First-principles data

At the r²SCAN level, a Ga–La defect pair (Ga_Zr–La_Zr) in monoclinic ZrO₂ (q = -2) shows a Q_O (Bader, single atom at r = 4.0 Å from the defect centre) of -1.36 e, a Q_O (Bader, single atom at r = 4.3 Å from the defect centre) of -1.36 e and a Q_Zr (Bader, single atom at r = 4.6 Å from the defect centre) of 2.65 e.
At the r²SCAN level, Zn on Al's site next to Zr on Al's site in alpha-Al2O3 (R-3c) (charge 0) shows an average partial charge from Bader analysis of 2 oxygen atoms 4.6 Å away from the defect center of -1.68 e.
At the r2SCAN on r2SCAN+rVV10 geometries level, a surface O atom (bonded to 2 Hf, and to Mo of the adsorbate; accepting an H bond from O; 0.3 Å below the adsorbate-free surface's top heavy atom) beside the adsorbed product of the step N-H* + MoO2Cl2 → N-MoO2Cl* + HCl on aminated (001) surface of monoclinic HfO₂ with 3.8 bridging NH₂ and 3.8 bridging OH groups per nm² (areal coverage of 0.95 per square nanometer) (remark: the surface is metastable, as it has a lower form; the product may have lower forms) shows a net Bader charge of the oxygen atom in the ground state of -1.26 e and a Bader charge of O with the core hole (hole charge included) of -0.79 e.
According to r²SCAN, a N–Sc defect pair (N_O–Sc_Hf) in ordered Hf₀.₅Zr₀.₅O₂ (Pc) (polar o-phase, (001) planes stacked Hf/Zr/Hf/Zr, q = +2, O site with 2 × d(Hf–O) of 2.04–2.13 Å and 1 × d(Zr–O) of 2.17 Å) has a Q_O (Bader, single atom at r = 1.6 Å from the defect centre) of -0.91 e, a Q_O (Bader, single atom at r = 1.8 Å from the defect centre) of -0.92 e, a Q_O (Bader, single atom at r = 2.3 Å from the defect centre) of -1.36 e, a Q_O (Bader, single atom at r = 2.6 Å from the defect centre) of -1.34 e, a Q_Hf (Bader, single atom at r = 2.9 Å from the defect centre) of 2.62 e and a Q_Zr (Bader, single atom at r = 3.0 Å from the defect centre) of 2.64 e.
According to r2SCAN on r2SCAN+rVV10 geometries, an O atom (in ClMoO2; bonded to Mo, and to Si of the surface; one of 2 alike) of reacted MoO2Cl2 (split into ClMoO2 (on Si) and Cl (on Si)) on (2×2) adatom and rest-atom reconstruction of bare Si(111) (areal coverage of 0.65 per square nanometer) (remark: the real surface's full reconstruction is left out; other products may be lower) has a net Bader charge of the oxygen atom in the ground state of -1.34 e and a spread of initial-state O 1s binding-energy shifts over like sites (maximum minus minimum) of 0.11 eV.
According to r²SCAN, a Ca–Li defect pair (Ca_Ga–Liᵢ) in β-Ga₂O₃ (C2/m) (charge 0, on the Ga site with 6 O at 1.94 to 2.07 Å, atom: O with 1 Li at 1.79 Å, 2 Ga at 1.83 to 1.95 Å and 1 Ca at 2.23 Å, 1.8 Å from the defect) has a net Bader charge on O in the ground state of -1.36 e and a shift in the QTAIM atomic charge of O from its value in the defect-free crystal of -0.06 e.
According to r2SCAN on r2SCAN+rVV10 geometries, a surface O atom (bonded to In, and to C of the adsorbate; 1.0 Å above the adsorbate-free surface's top heavy atom) beside intact adsorbed HCOOH on bare bixbyite In2O3(111) (coverage 0.56 per nm²) (remark: at best metastable, as a reacted form is lower; a bond of the surface opens) has a net Bader charge of the oxygen atom in the ground state of -1.24 e and a Bader charge of O with the core hole (hole charge included) of -0.72 e.
According to r²SCAN, an O atom (bonded to 2 Hf at 2.01 to 2.63 Å, 1 Zr at 2.13 Å and 1 La at 2.26 Å; bonded to the added La; 4.0 Å into the orthorhombic Hf0.5Zr0.5O2 from the electrode's outer plane that the polarization points away from) at La on Zr's site (2.9 Å into the orthorhombic Hf0.5Zr0.5O2 from the electrode's outer plane that the polarization points away from) in a stack of TiN(111)–orthorhombic Hf₀.₅Zr₀.₅O₂–TiN(111) sandwich structure with its oxygen content raised by 5.6 atoms/nm² (remark: one small model of the interface; the oxide has a head-to-head domain wall) has a ground-state net Bader charge on the oxygen atom of -1.34 e and a number of electrons gained by the core-ionized atom in bands within ~1 eV of EF of 0.00.
At the r²SCAN level, a F–Ge defect pair (F_O–Ge_La) in A-type La₂O₃ (0 charge state, on the oxygen site with 4 lanthanum neighbors between 2.37 and 2.45 Å) shows an average partial charge from Bader analysis of 2 oxygen atoms 2.5 Å away from the defect center of -1.36 e, an average partial charge from Bader analysis of 2 oxygen atoms 3.0 Å away from the defect center of -1.41 e, a Q_O (Bader, single atom at r = 3.3 Å from the defect centre) of -1.36 e, an average partial charge from Bader analysis of 2 lanthanum atoms 3.3 Å away from the defect center of 2.12 e, a Q_La (Bader, single atom at r = 3.4 Å from the defect centre) of 2.11 e and a Q_O (Bader, single atom at r = 3.6 Å from the defect centre) of -1.40 e.
At the r2SCAN on r2SCAN+rVV10 geometries level, an O atom (in C12H14O3Y; bonded to O and C; one of 2 alike) of the adsorbed product of the step O-Y(MeCp)2* + O3 → O-Y(MeCp)(MeCpO3)* (earlier: Y(MeCp)3 binds at O-H and loses MeCp as MeCpH) on (101) surface of α-cristobalite SiO₂ with a single-silanol density of 4.9 nm⁻² (areal coverage of 0.61 per square nanometer) (remark: the product may have lower forms) shows a net Bader charge of the oxygen atom in the ground state of -0.51 e and a spread of initial-state O 1s binding-energy shifts over like sites (maximum minus minimum) of 0.11 eV.